Q: What does r²SCAN+rVV10 give for a (103) slab of AgPb3 intermetallic (P4/mmm)?
A: The surface formation energy is 0.60 J/m2.

Task: estimate the r²SCAN+rVV10 result for the (100) surface of PtAuTe4 (P2/m).
Answer: surface formation energy 0.34 J/m2

Q: What does DFT-PBEsol give for a (102) slab of titanium tantalum boride (TiTaB2) (Pmc21)?
A: The surface formation energy is 3.43 J/m2.

Q: What does r²SCAN+U give for a (110) slab of Cu3VO4 (copper(I) orthovanadate) (I-42m) (remark: perhaps lowered by a distortion)?
A: The surface formation energy is 0.56 J/m2.

Task: estimate the DFT (r2SCAN) result for a (111) slab of ScAu2Sn intermetallic (Fm-3m).
Answer: surface formation energy 0.62 J/m2

Q: What does DFT (r2SCAN) give for a (10-17) slab of aluminum hafnium nitride (AlHf6N4) (P63/mmc)?
A: The surface formation energy is 2.12 J/m2.

Task: estimate the DFT (r2SCAN) result for the (211) surface of Gd2Ge2O7 (Fd-3m).
Answer: surface formation energy 1.74 J/m2

Task: estimate the r²SCAN+rVV10 result for a (01-1) slab of ordered CsRbTe1.5S1.5 (P1).
Answer: surface formation energy 0.28 J/m2

Q: What does r²SCAN+rVV10 give for a (010) slab of barium palladium sulfide (BaPdS2) (Cmcm)?
A: The surface formation energy is 0.59 J/m2.

Q: What does DFT (r2SCAN) give for the (111) surface of PaB12 (Fm-3m)?
A: The surface formation energy is 3.06 J/m2.

Task: estimate the r²SCAN+rVV10 result for the (11-1) surface of Ag2Ti2VO6(PO4) (C2).
Answer: surface formation energy 0.90 J/m2

Q: What does DFT (r2SCAN) give for a (112) slab of iron aluminum germanide (Fe2AlGe2) (P-4c2) (remark: perhaps lowered by a distortion)?
A: The surface formation energy is 1.10 J/m2.

Task: estimate the r²SCAN+rVV10 result for a (100) slab of potassium sodium arsenide (KNa2As) (Fm-3m).
Answer: surface formation energy 0.51 J/m2

Task: estimate the DFT (r2SCAN) result for a (104) slab of ruthenium aluminum germanide (Ru4AlGe3) (P4/mmm).
Answer: surface formation energy 1.72 J/m2

Q: What does DFT (r2SCAN) give for the (112) surface of Mo8B3 (P4)?
A: The surface formation energy is 3.06 J/m2.

Q: What does DFT (r2SCAN) give for the (010) surface of Pt2GeP2S (Pm)?
A: The surface formation energy is 1.57 J/m2.

Task: estimate the DFT (r2SCAN) result for a (22-1) slab of Al2 Ge1 O6 Sr1 (P21/c).
Answer: surface formation energy 1.14 J/m2

Q: What does r²SCAN+rVV10 give for a (0001) slab of indium vanadium telluride (In2VTe4) (P-3m1)?
A: The surface formation energy is 0.13 J/m2.

Task: estimate the DFT-PBEsol result for a (11-21) slab of C9 Mg1 Si9 (P3m1) (remark: may be polar).
Answer: surface formation energy 3.09 J/m2

Task: estimate the r²SCAN+rVV10 result for a (11-20) slab of CdIn intermetallic (P63/mmc).
Answer: surface formation energy 0.58 J/m2

Q: What does DFT (r2SCAN) give for a (30-32) slab of indium tin tantalum oxide (InSnTaO6) (P321)?
A: The surface formation energy is 1.33 J/m2.

Q: What does DFT (r2SCAN) give for a (010) slab of strontium platinum phosphide (SrPt4P6) (C2/c)?
A: The surface formation energy is 1.56 J/m2.

Q: What does r²SCAN+rVV10 give for a (103) slab of Ag1 Ga1 P4 Si2 (I-42m)?
A: The surface formation energy is 0.95 J/m2.

Task: estimate the r²SCAN+rVV10 result for a (11-22) slab of potassium zinc arsenide (KZnAs) (P-6m2).
Answer: surface formation energy 0.57 J/m2